Formula; Space group; Method; Energy relative to the composition-weighted average of Sc3Cu2Al and Sc3Cu2In in their P4/mmm forms [meV atom⁻¹]
tetragonal ordered Sc3Cu2Al0.5In0.5; I4/mmm, No. 139; DFT-PBEsol; 6.296